Simulation summary

crystal	space group	case	method	remark	result
TaW6	I4/mmm	-1.5% biaxial strain in the (001) plane	r2SCAN	doubtful	density of states within about 0.2 eV of the Fermi level 0.319 states/eV per atom
InB2Sb3	P3m1	pressurized to 1.5 GPa	r2SCAN	doubtful	density of states within about 0.2 eV of the Fermi level 0.318 states/eV per atom
CoCuSbAs	P3m1	-	r2SCAN	-	density of states within about 0.2 eV of the Fermi level 0.614 states/eV per atom; mean Fermi velocity 4.745 10⁵ m/s
AgNbZrLi	Pmm2	lattice fixed to that of LiZrNbCu	r2SCAN	-	density of states within about 0.2 eV of the Fermi level 0.755 states/eV per atom
HfBaO2	R3m	-	PBE	doubtful	density of states within about 0.2 eV of the Fermi level 0.217 states/eV per atom
Co3Cu3Ni2	P-6m2	lattice fixed to that of Ni2Cu3Al3	PBE	-	density of states within about 0.2 eV of the Fermi level 1.615 states/eV per atom; spin polarisation near the Fermi level -78.07 %; largest spin moment on one atom 1.824 μB
B2 InNi	-	-	r2SCAN	-	density of states within about 0.2 eV of the Fermi level 0.430 states/eV per atom; mean Fermi velocity 7.623 10⁵ m/s
NiPt2Fe	P4/mmm	-	PBE	-	density of states within about 0.2 eV of the Fermi level 0.812 states/eV per atom; mean Fermi velocity 3.601 10⁵ m/s; spin polarisation near the Fermi level -54.46 %; largest spin moment on one atom 3.144 μB
RuPt2Ni	P4/mmm	-2.4% uniaxial strain along [110]	SCAN	-	density of states within about 0.2 eV of the Fermi level 1.310 states/eV per atom; energy relative to the unstrained cell 11.83 meV/atom; uniaxial stress, positive in tension -12.09 GPa
Mn2CaPAs	P3m1	pressurized to 2 GPa	r2SCAN+rVV10	-	density of states within about 0.2 eV of the Fermi level 0.064 states/eV per atom; largest spin moment on one atom 4.015 μB
CsCl-type RuSi	Pm-3m	-	PBEsol	-	density of states within about 0.2 eV of the Fermi level 0.117 states/eV per atom
Ru2GdGe2	I4/mmm	-	WC	-	density of states within about 0.2 eV of the Fermi level 0.537 states/eV per atom; spin polarisation near the Fermi level -2.66 %; largest spin moment on one atom 7.187 μB